DFT results

Al (space group Fm-3m), pair of substitutional Cu and Ti atoms on the Al sublattice, 108-site supercell | RPBE on rescaled r2SCAN geometries (remark: not checked against measurements; may not be converged with the k-mesh; only an order of magnitude, with no vibrational entropy) | log10 of the equilibrium association constant K = [XY]/([X][Y]) in dilute solution at 100 °C (pair and free-solute concentrations per host atom): 1.8 | log10 of the equilibrium association constant K = [XY]/([X][Y]) in dilute solution at 400 °C (pair and free-solute concentrations per host atom): 1.7
Mo (space group Im-3m), complex of substitutional Cu_Mo with off-centre F_Mo, 108-site supercell | r2SCAN meta-GGA (remark: not checked against measurements; may include binding to the vacancy beside F; the interaction reaches far, so further shells and periodic images may matter; only an order of magnitude, with no vibrational entropy) | log10 of the equilibrium association constant K = [XY]/([X][Y]) in dilute solution at 100 °C (pair and free-solute concentrations per host atom): 8.1 | log10 of the equilibrium association constant K = [XY]/([X][Y]) in dilute solution at 400 °C (pair and free-solute concentrations per host atom): 4.8
Ru (space group P63/mmc), F-O complex (off-center substitutional F at the Ru site, interstitial O), 96-site supercell | RPBE on rescaled r2SCAN geometries (remark: not checked against measurements; may include binding to the vacancy beside F; the interaction reaches far, so further shells and periodic images may matter; only an order of magnitude, with no vibrational entropy) | log10 of the equilibrium association constant K = [XY]/([X][Y]) in dilute solution at 100 °C (pair and free-solute concentrations per host atom): 27.4 | log10 of the equilibrium association constant K = [XY]/([X][Y]) in dilute solution at 400 °C (pair and free-solute concentrations per host atom): 15.0
Cu (space group Fm-3m), Co-Cl pair (Co on Cu's site and Cl on Cu's site), 108-site supercell | RPBE on rescaled r2SCAN geometries (remark: not checked against measurements; only an order of magnitude, with no vibrational entropy) | log10 of the equilibrium association constant K = [XY]/([X][Y]) in dilute solution at 100 °C (pair and free-solute concentrations per host atom): 2.0 | log10 of the equilibrium association constant K = [XY]/([X][Y]) in dilute solution at 400 °C (pair and free-solute concentrations per host atom): 1.8
Ir (space group Fm-3m), complex of substitutional Cu_Ir with off-centre O_Ir, 108-site supercell | r2SCAN meta-GGA (remark: not checked against measurements; may include binding to the vacancy beside O; only an order of magnitude, with no vibrational entropy) | log10 of the equilibrium association constant K = [XY]/([X][Y]) in dilute solution at 100 °C (pair and free-solute concentrations per host atom): 3.6 | log10 of the equilibrium association constant K = [XY]/([X][Y]) in dilute solution at 400 °C (pair and free-solute concentrations per host atom): 2.3
Co (space group Fm-3m), substitutional-interstitial Ti-O pair (Ti on the Co site), 108-site supercell | r2SCAN meta-GGA (remark: not checked against measurements; r2SCAN overstates cobalt's moment; only an order of magnitude, with no vibrational entropy) | log10 of the equilibrium association constant K = [XY]/([X][Y]) in dilute solution at 100 °C (pair and free-solute concentrations per host atom): 13.0 | log10 of the equilibrium association constant K = [XY]/([X][Y]) in dilute solution at 400 °C (pair and free-solute concentrations per host atom): 7.6
NiSi (space group Pnma), pair of substitutional Ge on the Si site and off-centre substitutional C on the Ni site, MnP type structure, 96-site supercell | r2SCAN meta-GGA (remark: not checked against measurements; may include binding to the vacancy beside C; only an order of magnitude, with no vibrational entropy) | log10 of the equilibrium association constant K = [XY]/([X][Y]) in dilute solution at 100 °C (pair and free-solute concentrations per host atom): 2.5 | log10 of the equilibrium association constant K = [XY]/([X][Y]) in dilute solution at 400 °C (pair and free-solute concentrations per host atom): 1.7